First-principles data

crystal, space group, case, theory, remark, result
cubic Dy2O3, "Ia-3, no. 206", interstitial Ru atom, DD-RSH-CAM, a lower state may be missing; less sure for a partly filled d or f shell; the host's gap may be too wide; this method missed its lab check, E(1+/0) - E_VBM 5.05 eV; E_CBM - E(1+/0) 1.67 eV; E(0/2-) - E_VBM 6.12 eV; E_CBM - E(0/2-) 0.60 eV
monoclinic HfO2, P21/c, "Sr on Hf's site next to a vacancy of O, charge +1, spin 1/2, on the O site with 3 Hf at a mean 2.08 Å, about C1 symmetry, nucleus: O with 3 Hf at 2.05 to 2.19 Å, 2.38 Å from the atom with the most spin", r2SCAN on HSE06 geometries, this charge is never the stable one; in a test radical the isotropic part was over 25% off the all-electron value, a_iso(¹⁷O) -46.8 MHz; anisotropic ¹⁷O hyperfine coupling constant b (A∥ = a + 2b) -41.0 MHz
silicon nitride wet-etch step in which aqueous F⁻ with NH4⁺ breaks the Si-N bond of the model cluster SiH(OH)2-NHSiH3, -, "3 additional explicit water molecules, 1 M preassociated etchant, associative pathway", B3LYP-D4/C-PCM, this method missed its lab check; ωB97M-V's Si-N barriers are far below those from measured etch rates, Gibbs free energy increase at 25 °C between the two points that define the ωB97M-V barrier 65.2 kJ/mol
the reaction Mo(N(CH3)2)4* → Mo(CH3NCH2)(N(CH3)2)3* + H* on Si-terminated tetragonal MoSi2(112) precovered with 6.1 Cl per nm², -, 1.65 nm² cell, harmonic transition-state theory on rev-vdW-DF2, "this method missed its lab check on clean surfaces' barriers; the surface itself rearranges; the layer rearranges into a higher form than its reference, and a lower one may exist; the search may have missed a lower arrangement of the layer; may include a further rebuilding of the surface; any barrier to entering the layer is left out; may be too fast, as any rise to the separated fragments isn't counted", "log10 of the reactive sticking coefficient at 300 °C, neglecting site blocking by the layer -5.4"
monoclinic GaInO4Zn, "P2/m, no. 10", "substitutional W on the In site next to a Zn vacancy defect, Ga and Zn ordered in rows, charge 0, spin 1/2, on the In site with 6 O at a mean 2.19 Å, about C1 symmetry, nucleus: W with 7 O at 1.87 to 2.60 Å, part of the defect and with the most spin", PBEsol on HSE06 geometries, sensitive to the k-mesh, atomic spin population (Voronoi partitioning) 0.599 electrons
alpha-Al2O3, -, "substitutional C on the Al site next to substitutional La on the Al site, charge +1, C1 symmetry, local vibrational mode: the 2nd highest of 3", r²SCAN, -, fraction of the mode's kinetic energy localized on the defect's C atom 0.75; proportion of the vibrational mode's kinetic energy carried by an O neighbour 1.30 Å away from the C of the defect (greater share of 2 such neighbours) 0.11; proportion of the vibrational mode's kinetic energy carried by an O neighbour 1.30 Å away from the C of the defect (lesser share of 2 such neighbours) 0.10; angle between the c axis and the displacement of the defect C atom 89 degrees
low quartz (O2Si), -, "substitutional Zr on the Si site next to a Si vacancy defect, total magnetic moment 0 μB for q = -2 and 1 μB for q = -3, metastable configuration at q = -2", DD-r2SCAN, it has rearranged away from the named sites; the same atoms are lower as another defect; one charge is never the lowest (negative U); an unsure charge correction, E(2-/3-) - E_VBM 6.12 eV; E_CBM - E(2-/3-) 4.46 eV
CH2CNH adsorbed on the Pt(111) surface, -, -, RPBE//rev-vdW-DF2, the same calculation in rev-vdW-DF2 missed its lab check, "surface binding energy of the adsorbate, E_b (negative if bound) -0.91 eV; ΔE_form with CH4, NH3 and H2 gases as the energy reference 3.52 eV"
amorphous indium-zinc oxide (1:1 In:Zn), -, "O atom (bonded to 2 In and 2 Zn; 3.44 Å from the defect) at interstitial H (charge +1; as a hydroxyl; nearest metals Zn at 2.5 Å, Zn at 2.5 Å, Zn at 2.5 Å, In at 2.7 Å and In at 2.8 Å)", HSE06 on r2SCAN geometries, such values missed their lab check; a learned potential made the glass; includes a lasting rearrangement of the glass, ¹⁷O quadrupolar coupling constant C_Q 2.19 MHz
amorphous indium gallium zinc oxide with an atomic ratio of In:Ga:Zn = 3:2:1, -, "O atom (bonded to 3 In and 1 Ga; 2.60 Å from the defect) at an O vacancy (charge +2; the missing O was bonded to 4 In; nearest metals In at 2.2 Å, In at 2.4 Å, In at 2.5 Å, In at 2.5 Å and In at 3.0 Å)", HSE06 on r2SCAN geometries, such values missed their lab check; a learned potential made the glass, ¹⁷O quadrupolar coupling constant C_Q 3.64 MHz
amorphous In-Zn oxide (In:Zn = 5:1), -, "O atom (bonded to 3 In at 2.02 to 2.04 Å), defect-free, quenched sample 7", HSE06 on r2SCAN geometries, such values missed their lab check; a learned potential made the glass, ¹⁷O quadrupolar coupling constant C_Q 6.06 MHz
bare Mo(110), -, "band of the antisymmetric Mo-O stretch of OH bonded to three Mo (one mode per cell) at the reacting site after the step H2O → OH* + H* (H2O dissociates at a bond to H), 1.1 nm² cell", rev-vdW-DF2, not checked against measurements; the product may have lower forms, absolute IR intensity A per cell (E-field perpendicular to the surface) 0.1 km/mol